DFT results

PET-OMat-S (machine-learned potential) predicts that ordered Hf0.25Zr0.75N in P-6m2 has an elastic Debye temperature of 576.6 K.
LDA predicts that cubic perovskite ZrSrO3 has a mean electron effective mass of 0.47 m_e.
MACE-MPA-0 (machine-learned potential) predicts that ordered PtGe0.25Si0.75 in Pm has a volume of 15.6 Å³/atom.
PBEsol predicts that NiScLaO4 in I4mm has a volume of 11.6 Å³/atom.